Simulation summary

crystal & theory & remark & shortest F–Rh bond length between adsorbate and surface [Å] & length of the Rh–C bond in the adsorbed state [Å] & internal C-C bond length of the adsorbate [Å] & longest Rh-F bond length in the adsorbate [Å] \\
\hline
Rh(C$_2$H$_5$)F$_5$_ads on rhodium (111) & rev-vdW-DF2 & some starts fell apart, so it may be short-lived & 1.99 & 2.04 & 1.51 & 2.29 \\